DFT results

At the DFT (r2SCAN) level, Ca5Ag4Zn (space group P4/mmm) (remark: metallic, and in good metals electrons carry most of the heat) shows a bulk-to-shear modulus ratio of 2.61, a vl of 3.58 km s⁻¹, a transverse sound velocity of 1.80 km s⁻¹, a mean sound velocity vm of 2.02 km s⁻¹, a Debye temperature θD of 206 K and a minimum phonon thermal conductivity of 0.47 W/(m K).
At the DFT (r2SCAN) level, the neodymium gold germanide NdAu2Ge2 (space group No. 139) shows a R at λ = 450 nm of 51 %, a R at λ = 550 nm of 50 %, a R at λ = 633 nm of 51 % and a R at λ = 650 nm of 52 %.
At the r2SCAN+rVV10 level, the thallium lanthanum plutonium sulfide Tl3LaPu2S6 (space group No. 12) shows an electron effective mass mn* (density of states) of 15 m₀, an effective density of states for electrons at T = 300 K of 1.4e+21 cm^-3, an E(next same-spin CB) − E(lowest CB) of 0.00 eV, a hole DOS effective mass of 20 m₀, a valence band effective density of states Nv at 300 K of 2.3e+21 cm^-3 and an energy separation to the next valence band of the same spin of 0.00 eV.
At the DFT (r2SCAN) level, Ca3IrC4 (space group C2/m) shows a spectral width of the hyperbolic regime of 0.61 eV and an average interband ε₂ between 800 and 2500 nm of 4.0.
According to r2SCAN+U, the zinc nickel cobalt fluoride ZnNiCoF6 (space group No. 163) has a dNN(Ni–F) of 2.03 angstrom, a dNN(Zn–F) of 2.03 angstrom and a dNN(Co–F) of 2.04 angstrom.
According to r2SCAN+rVV10, C12H18Cl4N4Zn (space group No. 2) has an effective electron mass at 20° to the [1−10] direction of 5.2 m₀ and an electron effective mass at 22° from the a axis of 8.2 m₀.
At the DFT (r2SCAN) level, the Sr-Ca-Ag-Al compound SrCa2Ag2Al7 (space group No. 166) shows a λ_dip (reflectance) of 400 nm and a reflectance at the dip of 53 %.
According to DFT (r2SCAN), the La-Pt-Zn compound La2Pt2Zn15 (space group No. 166) has an average volume per atom of 16.4 A^3/atom.